Simulation summary

crystal & space group & case & functional & remark & result \\
\hline
Al$_2$As$_3$In$_4$P$_3$ & P3m1, #156 & - & r2SCAN & - & transverse elastic wave velocity in the polycrystal 2.789 km/s; Debye characteristic temperature from elastic data 315.6 K \\
AsKSe$_3$ & Immm, #71 & - & PBEsol & - & formation energy -0.35 eV/atom \\
Ge4SeTe3 & Pm & -0.8% uniaxial strain along [100] & r2SCAN & doubtful: the cells may differ in a second way, such as a distortion that only some of them made, so their differences needn't come from the stated change & effective mass of electrons 0.15 m_e \\
orthorhombic lanthanum tantalate & - & - & MS-PBEl & doubtful: it includes the strain energy of another functional's geometry & formation energy -3.17 eV/atom \\
ordered HfGe$_{0.5}$Si$_{0.5}$O$_4$ & I$\bar{4}$, #82 & - & PBEsol & - & V/N 9.9 A^3/atom \\
HS$_2$V & R3m, #160 & +1% uniaxial strain parallel to [1$\bar{1}$00] & r2SCAN+D3(BJ) & - & hole conductivity effective mass (directional harmonic mean) 2.209 m_e; total energy per atom referenced to zero strain 0.821 meV/atom; σ (uniaxial, tension positive) 1.994 GPa \\
tetradymite-type Bi$_2$Se$_2$Te & - & +2.4% uniaxial strain parallel to [0001] & rev-vdW-DF2 & - & threshold energy for strong absorption (10 per micrometer) 1.173 eV; optical reflectance for 589 nm light 65.72 %; real part of the complex refractive index at 589 nm 5.410; k (589 nm) 4.695; real part of the complex refractive index at 193 nm 1.104; k (193 nm) 1.117 \\
HfS$_6$TiV & P3m1, #156 & - & r2SCAN+D3(BJ) & - & ρ$_{calc}$ 4.430 g/cm^3; average distance from each atom to its closest neighbor 2.441 Å; lattice parameter a 3.445 Å; c lattice constant 17.13 Å; average of the 3 shortest interatomic distances from the S site 2.441 Å \\
Mn2Hf2CSi2 & I4/mmm & no spin & HISS & - & computed band gap 0.00 eV \\
ordered In$_{0.4}$Ga$_{0.6}$P & Cm, #8 & -2.4% uniaxial strain parallel to [010] & r2SCAN & - & effective mass of electrons 0.11 m_e \\
CrP$_2$Se$_6$ & R3, #146 & under biaxial strain of +3% in the (0001) plane, other dimensions fixed & GAM & - & computed band gap 0.00 eV \\
La$_2$Sb$_2$Te$_3$ & R$\bar{3}$m, #166 & - & optB88-vdW & doubtful: it includes the strain energy of another functional's geometry & formation energy -0.28 eV/atom \\
BiSe2 & P-1 & at 1 GPa & r2SCAN+D3(BJ) & - & hole conductivity effective mass (directional harmonic mean) 0.501 m_e \\
AuNi$_4$Ti & F$\bar{4}$3m, #216 & P = 2.5 GPa & MACE-MPA-0 (machine-learned potential) & - & V/N 12.6 A^3/atom \\
InSe (indium monoselenide) & - & isolated sheet, +1.6% uniaxial strain along the shortest lattice vector & r2SCAN & - & valence band maximum below the vacuum level 6.18 eV \\
CdCl$_3$H$_3$S & Pm, #6 & - & PET-MAD-S 1.6+D3(BJ) (machine-learned potential) & - & V/N 17.6 A^3/atom \\